DFT results

Within r²SCAN, Mo on Si's site at the Si core of the 90° Shockley partial in cubic silicon carbide (SiC) (F-43m) (Burgers vector 1/6⟨112⟩, line along ⟨110⟩, glide plane (111), core structure: glide set, with the double-period reconstruction, one defect per 12.3 Å of line) (remark: this method missed its lab check in Si) is found to have a dislocation binding energy for a Fermi level 0.52 eV above the valence band maximum, positive if attractive of 1.04 eV and a dislocation binding energy for a Fermi level 1.72 eV above the valence band maximum, positive if attractive of 1.08 eV.
Cu on Ga's site at the P core of the 30° Shockley partial in cubic gallium phosphide (GaP) (F-43m) (Burgers vector 1/6⟨112⟩, line along ⟨110⟩, glide plane (111), core structure: glide set, with its core atoms paired along the line, one defect per 15.4 Å of line) was studied in dielectric-dependent r²SCAN hybrid on r²SCAN geometries (remark: the same calculation in r2SCAN missed its lab check in Si; includes the potential of a charged line, which depends on the cell), where its defect–dislocation binding energy for q = -2, positive for attraction equals 0.74 eV.
Within HSE06 on r²SCAN geometries, the In vacancy at the In core of the 90° Shockley partial in cubic indium phosphide (InP) (F-43m) (Burgers vector 1/6⟨112⟩, line along ⟨110⟩, glide plane (111), core structure: glide set, with the double-period reconstruction, one defect per 16.7 Å of line) (remark: the same calculation in r2SCAN missed its lab check in Si; includes the potential of a charged line, which depends on the cell; a neighbour fills the vacancy at the core or in the bulk) is found to have a dislocation binding energy for a Fermi level 0.82 eV above the valence band maximum, positive if attractive of 2.30 eV and a dislocation binding energy for a Fermi level 1.35 eV above the valence band maximum, positive if attractive of 1.21 eV.
Al on Ga's site at the As core of the 30° Shockley partial in cubic gallium arsenide (GaAs) (F-43m) (Burgers vector 1/6⟨112⟩, line along ⟨110⟩, glide plane (111), core structure: glide set, with its core atoms paired along the line, one defect per 16.0 Å of line) was studied in dielectric-dependent r²SCAN hybrid on r²SCAN geometries (remark: the same calculation in r2SCAN missed its lab check in Si; only the best place tried, as it's hardly bound or is repelled), where its defect–dislocation binding energy for q = 0, positive for attraction equals 0.02 eV.
Pb on Si's site at the perfect screw dislocation in Si (Fd-3m) (Burgers vector 1/2⟨110⟩, line along ⟨110⟩, core structure: glide set, reconstructed with a double period, one defect per 15.4 Å of line) was studied in HSE06 on r²SCAN geometries (remark: the same calculation in r2SCAN missed its lab check), where its dislocation binding energy for a Fermi level 0.22 eV above the valence band maximum, positive if attractive equals 0.40 eV and its dislocation binding energy for a Fermi level 0.95 eV above the valence band maximum, positive if attractive equals 0.40 eV.